Simulation summary

Sr2AlSi3 (Imm2) | linear response in r²SCAN | electron-phonon coupling constant λ: 0.50
La2PdCu3 (Fmmm) | linear response in r²SCAN | electron-phonon coupling constant λ: 0.60
Ti2ScN2 (Immm) | linear response in r²SCAN | electron-phonon coupling constant λ: 0.52
Ti3GaO (Cmcm), spin-orbit: if heavy | linear response in r²SCAN | electron-phonon coupling constant λ: 0.55